Computed values

C at the Σ7 (321)[-111] symmetric tilt grain boundary in fcc Ir, most stable interstitial site, one solute atom per 0.83 nm²; r²SCAN (remark: this method missed its lab check); energy of the segregated solute minus that of the solute on an interstitial site in bulk Ir: -1.45 eV